a collision-limit estimate on PBE0-D3(BJ) with Lindemann falloff predicts that the gas-phase reaction MoF4 → MoF3 + F (remark: not checked against measurements) has a log10 of the upper-bound rate coefficient in s⁻¹ (300 °C, 100 Pa N2 buffer gas) of -22.8.
a collision-limit estimate on PBE0-D3(BJ) with Lindemann falloff gives the gas-phase reaction Al(CH3CH(CH2)CH3)2(CH3O) → Al(CH3CH(CH2)CH3)(CH3CHCH2)(CH3O) + CH3 (remark: not checked against measurements) a log10 of the upper-bound rate coefficient in s⁻¹ (300 °C, 100 Pa N2 buffer gas) of -9.5.
a collision-limit estimate on ωB97M(2)//PBE0-D3(BJ) with Lindemann falloff gives the gas-phase reaction CH2CHCHO → CH2CH + HCO (remark: not checked against measurements) a log10 of the upper-bound rate coefficient in s⁻¹ (300 °C, 100 Pa N2 buffer gas) of -18.6.
a collision-limit estimate on PBE0-D3(BJ) with Lindemann falloff predicts that the gas-phase reaction MoCp2Cl2 → MoCpCl2 + Cp (remark: not checked against measurements; the products need a change of spin) has a log10 of the upper-bound rate coefficient in s⁻¹ (300 °C, 100 Pa N2 buffer gas) of 0.2.
transition-state theory on r²SCAN-D4//PBE0-D3(BJ) with Lindemann falloff gives the gas-phase reaction Al(EtCp) → AlH + cyclo[C(CHCH3)CHCHCHCH] (remark: the same calculation in ωB97M-V missed its lab check on main-group rates; the saddle lies below the separated products) a log10 of the upper-bound rate coefficient in s⁻¹ (300 °C, 100 Pa N2 buffer gas) of -9.0.
a collision-limit estimate on PBE0-D3(BJ) with Lindemann falloff predicts that the gas-phase reaction CH3CH(CH3)NH2 → CH3CHCH3 + NH2 (remark: not checked against measurements) has a log10 of the upper-bound rate coefficient in s⁻¹ (300 °C, 100 Pa N2 buffer gas) of -11.8.
transition-state theory on r²SCAN-D4//PBE0-D3(BJ) with Lindemann falloff gives the gas-phase reaction Hf(N(CH3)2)3Cp → Hf(CH3NCH2)(N(CH3)2)Cp + HN(CH3)2 (remark: the same calculation in ωB97M-V missed its lab check on main-group rates; the saddle lies below the separated products) a log10 of the upper-bound rate coefficient in s⁻¹ (300 °C, 100 Pa N2 buffer gas) of -1.2.
a collision-limit estimate on ωB97M-V//PBE0-D3(BJ) with Lindemann falloff predicts that the gas-phase reaction RuCl3 → RuCl2 + Cl (remark: not checked against measurements; spin-orbit coupling is treated only roughly) has a log10 of the upper-bound rate coefficient in s⁻¹ (300 °C, 100 Pa N2 buffer gas) of -8.0.
a collision-limit estimate on CCSD(T)//PBE0-D3(BJ) with Lindemann falloff gives the gas-phase reaction Ru(PhEt)(chd) → Ru(chd) + PhEt (PhEt: ethylbenzene, chd: 1,3-cyclohexadiene) (remark: not checked against measurements) a log10 of the upper-bound rate coefficient in s⁻¹ (300 °C, 100 Pa N2 buffer gas) of -10.7.
a collision-limit estimate on r²SCAN-D4//PBE0-D3(BJ) with Lindemann falloff predicts that the gas-phase reaction MoCl3 → MoCl2 + Cl (remark: not checked against measurements) has a log10 of the upper-bound rate coefficient in s⁻¹ (300 °C, 100 Pa N2 buffer gas) of -22.1.
a collision-limit estimate on PBE0-D3(BJ) with Lindemann falloff gives the gas-phase reaction RhI3 → RhI2 + I (remark: not checked against measurements; a ground state's spin is unsure; the products need a change of spin) a log10 of the upper-bound rate coefficient in s⁻¹ (300 °C, 100 Pa N2 buffer gas) of -2.5.
a collision-limit estimate on r²SCAN-D4//PBE0-D3(BJ) with Lindemann falloff gives the gas-phase reaction WOI → WI + O (remark: not checked against measurements) a log10 of the upper-bound rate coefficient in s⁻¹ (300 °C, 100 Pa N2 buffer gas) of -55.5.
a collision-limit estimate on ωB97M(2)//PBE0-D3(BJ) with Lindemann falloff predicts that the gas-phase reaction Al(hfac)Cl2 → AlCl2 + hfac (hfac: hexafluoroacetylacetonate) (remark: not checked against measurements) has a log10 of the upper-bound rate coefficient in s⁻¹ (300 °C, 100 Pa N2 buffer gas) of -30.9.
a collision-limit estimate on PBE0-D3(BJ) with Lindemann falloff gives the gas-phase reaction Al(CH3CH(CH3)O)(C2H5)2 → Al(CH3CH(CH3)O)(C2H5) + C2H5 (remark: not checked against measurements) a log10 of the upper-bound rate coefficient in s⁻¹ (300 °C, 100 Pa N2 buffer gas) of -7.3.
a collision-limit estimate on CCSD(T)//PBE0-D3(BJ) with Lindemann falloff gives the gas-phase reaction Pt(CH3)2(CO)2 → Pt(CH3)(CO)2 + CH3 (remark: not checked against measurements) a log10 of the upper-bound rate coefficient in s⁻¹ (300 °C, 100 Pa N2 buffer gas) of -6.9.
a collision-limit estimate on CCSD(T)//PBE0-D3(BJ) with Lindemann falloff gives the gas-phase reaction Al(Me-amd)(CH3)2 → Al(CH3NC(CH3)NCH2)(CH3)2 + H (Me-amd: N,N'-dimethylacetamidinate) (remark: not checked against measurements) a log10 of the upper-bound rate coefficient in s⁻¹ (300 °C, 100 Pa N2 buffer gas) of -17.1.